Computed values

rev-vdW-DF2//r2SCAN+rVV10 gives the reaction Ge-H* + GeCl4 → Ge-Cl* + GeHCl3 on Si0.5Ge0.5(100)-(2×1), with one H on each dimer atom (1.22 nm² cell) (remark: not checked against measurements; one random arrangement of the alloy) a reaction energy with the products still adsorbed, referenced to the separated reactants of -0.58 eV, a reaction energy between isolated reactants and isolated products of -0.30 eV and a desorption energy of the gaseous by-product of 0.28 eV.

r2SCAN+rVV10 predicts that the reaction [C4H9S]* + HfCpCl3 → Cl* + [C4H9S]Hf(C5H5)Cl2 (HfCpCl3 = trichloro(cyclopentadienyl)hafnium) at a full inhibitor layer of butanethiol (bound by BuSH + OH* → C4H9S* + H2O; 3.3 per nm²), less one molecule per cell, on a-HfO2 slab with 6.7 surface OH per nm² (simulation cell cross-section 1.19 nm²) (remark: not checked against measurements; one patch of a glass that a learned potential made) has a reaction energy between isolated reactants and isolated products of 0.57 eV.